DFT results

We ran RPBE at r2SCAN's lattice on the N_{O}–Ca_{Hf} pair in monoclinic HfO2 (charge +1, at a 3-fold site of O, C1 symmetry) and found that its bond length N-O (at the defect) is 1.277 Å. We ran a collision-limit estimate on r2SCAN-D4//PBE0-D3(BJ) on the gas-phase reaction TiCl(NMe2)3 → Ti(NMe2)3 + Cl (remark: not checked against measurements) and found that its log10 of an upper bound on the high-pressure rate constant in s⁻¹ (200 °C) is -37.6, its log10 of an upper bound on the high-pressure rate constant in s⁻¹ (300 °C) is -28.1 and its log10 of an upper bound on the high-pressure rate constant in s⁻¹ (400 °C) is -21.4.